compound  symmetry  theory  conduction-band Fröhlich electron–phonon coupling constant  Eb (electron polaron) [meV]  polaron mass for electrons [m₀]  hole polaron coupling constant (Froehlich alpha)  Eb (hole polaron) [meV]  polaronic hole mass [m₀]
Bi3SbS6  P2_1/m  r2SCAN+rVV10 and r2SCAN  0.950  24  0.33  1.86  47  1.5